DFT results

AlMg4P6Rh6 (space group Im-3m) by a learned potential, Reuss's bound at 300 K, on a structure that the potential relaxed and DFT didn't -> KR (300 K, MLIP) 144.6 GPa
Bi3SbZr5 (space group P6_3/mcm) by PBEsol, quasi-harmonic to first order -> orientationally averaged linear TEC α at room temperature (GGA-PBEsol) 11.6 ppm/°C, average linear thermal expansion coefficient from 300 to 1000 K calculated with PBEsol 12.0 ppm/°C, PBEsol Grüneisen parameter γ at room temperature 2.02, thermal pressure coefficient αK_T at room temperature (PBEsol) 3.63 MPa/K
Br3CdNa (space group R3c) by the Bethe-Salpeter equation (on r²SCAN's bands) -> BSE-calculated electron–hole binding energy of the lowest-lying spin-singlet exciton 0.413 eV, energy offset ΔE of the lowest optically bright exciton from the lowest singlet state 55 meV, total oscillator strength density of the lowest-lying bright exciton 0.65 per nm³, ΔEST 64.8 meV
AsBaCdF (space group P4/nmm) by r²SCAN+rVV10 -> total magnetic moment per atom 0.00 Bohr magnetons per atom
ordered Mg0.8Zn0.2PtGe (space group I-4m2) by r²SCAN -> total magnetic moment per atom 0.00 Bohr magnetons per atom
HgGaBSe4 (space group Pc) by r²SCAN+rVV10 -> formation energy from the elements -0.37 eV/atom
LaPt2Zn2 (space group I4/mmm) by GGA-PBEsol -> density 11.59 g/cm3, electronic density of states at the Fermi level N(EF) 0.42 per eV per atom
AuH3Li4 (space group R-3m) by r²SCAN, from the optical spectrum -> Drude plasma energy ħω_p 4.27 eV
Ga2Hg3Mg6 (space group Ibam) by r²SCAN -> total magnetic moment per atom 0.00 Bohr magnetons per atom
Li2RhH3 (space group Immm) by GGA-PBEsol -> formation energy from the elements -0.46 eV/atom
SbTeY (space group I4/mmm) by GGA-PBEsol -> ρel-ph (T = 300 K, lowest-resistivity direction) 17.07 μΩ cm, maximum-to-minimum directional resistivity ratio 9.59, electron-phonon resistivity at 77 K in the Ziman approximation 4.61 μΩ cm, temperature coefficient of the phonon-limited resistivity at room temperature 0.35 % per K, Drude transport lifetime τtr at room temperature 12.9 fs, plasma frequency (PBEsol) 3.94 eV
Ba2BiO6Sn (space group Fm-3m) by r²SCAN, from the optical spectrum -> Drude plasma energy ħω_p 2.89 eV